Calculated properties

chlorinated monoclinic HfO2(-111), with 2.3 terminal Cl and 6.9 bridging Cl per nm², reaction Cl* + SiMe3(NMe2) → NMe2* + SiMe3Cl (SiMe3(NMe2) = (dimethylamino)trimethylsilane), 1.31 nm² cell by r2SCAN+rVV10 (remark: includes the strain of a crowded layer) → Bader charge of the reacting Hf atom at the transition state 2.64 e, Bader charge of the reacting Cl atom at the transition state -0.74 e, Bader charge of the reacting Si atom at the transition state 2.84 e, Bader charge of the reacting N atom at the transition state -1.24 e
reaction HfClBr3⁺(g) → HfBr3⁺(g) + Cl(g) by ωB97M-V//ωB97X-D3(BJ) (remark: not checked against measurements) → dissociation energy at 0 K 2.32 eV
GaN, Mn replacing Ga, charge +2, spin 1, about C3v symmetry, nucleus: Ga with 4 N at 1.92 to 2.05 Å, 3.21 Å from the atom with the most spin, mean of 9 alike by DFT-HSE06 (remark: the isotropic part lacks core polarization) → principal ⁶⁹Ga hyperfine value (smallest in size) 24.3 MHz, principal ⁶⁹Ga hyperfine value (middle in size) 24.5 MHz, principal ⁶⁹Ga hyperfine value (largest in size) 29.7 MHz
Cu (Fm-3m, no. 225), cleavage through a sheet of Ru on Cu sites in the (111) plane, 4.52 Ru per nm² or 1 per 4 primitive cells of the plane, neutral cell, cut between atomic planes 2.06 Å apart by PBEsol on rescaled r2SCAN geometries (remark: the same calculation in r2SCAN missed its lab check; may be of another magnetic state) → change in the relaxed work of separation per Ru atom (its segregation energy from the crystal to the new surface, negative if it embrittles) 0.38 eV, relative change in the relaxed work of separation (from the pure crystal's) 8.4 %
TiO2:Ca (rutile, 1 Ca_Ti + 1 V_O in 12 f.u.), lowest arrangement found, stress-free, space group P1, the ideal rutile cell's axes a ≤ b, single domain at 0 K and fixed strain by DFT-PBEsol (remark: the same calculation in r2SCAN+rVV10 missed its lab check; the rutile cell is partly reconstructed; the rutile cell can't hold a distortion that may lower it; functionals disagree on whether it's polar; seems to include a switch that may be irreversible; the cell is polar, so this may be a frozen ferroelectric's response; undoped rutile TiO2 comes out much too soft) → permittivity between fields of ±1 MV/cm (along c) 235, polarization induced by 1 MV/cm (along c, in the stiffer sense) 10.78 μC/cm², energy density stored at 1 MV/cm (along c, in the stiffer sense) 4.70 J/cm³, polarization induced by 1 MV/cm (along c, in the softer sense) 30.58 μC/cm², energy density stored at 1 MV/cm (along c, in the softer sense) 12.69 J/cm³
TaSi2 (P6222, no. 180), native Si interstitial by RPBE + transition-state theory with r2SCAN vibrations (remark: the same calculation in r2SCAN missed its lab check on diffusion in compounds) → log10 of the defect's own diffusion coefficient in cm²/s at 300 °C (in the basal plane) -5.8
Al2O3 (amorphous, 7.2 surface F per nm²), surface Al atom (bonded to F and 3 O; 1.6 Å below the adsorbate-free surface's top heavy atom) beside intact adsorbed NH3, coverage 0.90 per nm² by PBEsol ΔSCF on r2SCAN+rVV10 geometries (remark: its lab check passed, but had no case like this; one small patch, and a learned potential made the glass; the surface is metastable, as it has a lower form; a bond of the surface opens) → core-level Al 2p3/2 binding-energy shift (relative to the substrate's own line) -0.09 eV
freestanding Hf0.5Zr0.5O2 membrane with (110) faces and 12 cation layers, derived from the tetragonal P42/nmc polymorph, indexed on a 3.6 × 3.6 × 5.2 Å cell, Hf and Zr in alternate planes, bare by one-shot HSE06 on r2SCAN+rVV10 orbitals and geometries (remark: not checked against measurements; it may have no barrier to the lower form; only metastable) → surface energy (mean of both faces) 1.5 J/m², energy relative to the bulk monoclinic (P21/c) phase 334.1 meV per cation
reaction MoBr4* + Si* → MoBr3* + SiBr* on Si-terminated Mo3Si(110) by harmonic transition-state theory on r2SCAN+rVV10//rev-vdW-DF2 (remark: the same calculation in rev-vdW-DF2 missed its lab check on barriers; the saddle has no imaginary mode on a rigid slab; the barrier may be too low, as DFT didn't follow the whole path) → log10 of the forward rate constant in s⁻¹ (200 °C, per site at unit coverages) 7.1, log10 of the forward rate constant in s⁻¹ (300 °C, per site at unit coverages) 8.1, log10 of the forward rate constant in s⁻¹ (400 °C, per site at unit coverages) 8.8, log10 of the backward rate constant in s⁻¹ (300 °C, per site at unit coverages) 4.4
the reaction Al(Me-amd)Cl2* → AlCl2* + Me-amd* on Al/Ni-terminated NiAl(110), Me-amd: N,N'-dimethylacetamidinate by harmonic transition-state theory on RPBE//rev-vdW-DF2 → log10 of the backward rate constant in s⁻¹ (300 °C, per site at unit coverages) 8.3, log10 of the reaction probability per collision from the gas (300 °C) -13.8
adsorption layer of OH on the (210) facet of HfSi (silicon termination, cell edges b < c < a), 1.07 nm² cell by rev-vdW-DF2 (remark: the surface itself rearranges; at best metastable in rev-vdW-DF2) → work function (13.1 per nm²) 3.92 eV, mean Bader charge per adsorbate (13.1 per nm²) -0.73 e, work function (15.0 per nm²) 3.89 eV, mean Bader charge per adsorbate (15.0 per nm²) -0.72 e
F-terminated β-Ga2O3(010) (11.6 F/nm²), reaction Ga(acac)2* + F* + Hacac(g) → Ga(acac)3* + HF(g) at a top Ga atom (originally bonded to 3 F and 2 O), 1.37 nm² cell by HSE06-D3(BJ)//r2SCAN+rVV10 (remark: not checked against measurements; a state may be metastable; crowded by its periodic images; the surface is metastable, as it has a lower form) → reaction energy of the ligand's uptake 0.47 eV
β-Si3N4(0001) surface bearing 6.0 OH and 6.0 NH per nm², with adsorbed SiH4, coverage 0.67 per nm², intact by CCSD(T)-corrected RPA+rSE//r2SCAN+rVV10 (remark: not checked against measurements; the surface is metastable, as it has a lower form) → adsorption energy (negative if bound) -0.24 eV
Gd-doped tetragonal (P42/nmc) Hf0.5Zr0.5O2 with Gd on 6.25% of cation sites and compensating vacancies on 1.56% of O sites, clamped to the polar phase's (111) plane at +1% biaxial strain, in its own lowest orientation, one quasi-random Hf15Zr15Gd2O63 cell by r2SCAN+rVV10 (remark: the tetragonal cell is distorted, and is tetragonal only on average) → effective coordination number of Gd 7.7, mean bond length of Gd 2.355 Å, effective coordination number of Hf 6.3, mean bond length of Hf 2.122 Å, effective coordination number of Zr 6.7, mean bond length of Zr 2.161 Å
non-crystalline In-Zn oxide of metal composition In:Zn = 2:1, O atom (bonded to 2 In and 2 Zn; 3.47 Å from the defect) at interstitial H (charge -1; as a hydroxyl; nearest metals Zn at 2.6 Å, In at 2.7 Å, In at 2.8 Å, Zn at 2.9 Å and In at 3.1 Å) by DFT-r2SCAN (remark: not checked against measurements; a learned potential made the glass; it may ionize in a larger cell; metals trap two of the electrons, and in HSE06 such forms are almost never as stable as charge +1; without the cell's charged background, about 0.2 eV higher per unit of positive charge; with the core hole its sign may differ) → initial-state O 1s binding-energy shift (relative to its element's mean in the defect-free film) -0.09 eV, initial-state O 1s binding-energy shift (relative to the same atom without the defect) 0.09 eV
gaseous WH2F⁻, quintet, anion of: fluorodihydridotungsten by B2GP-PLYP-D3(BJ)//ωB97X-D3(BJ) (remark: the singlet is spin-contaminated, so the true gap may differ much) → electronic energy of the singlet relative to the quintet 0.52 eV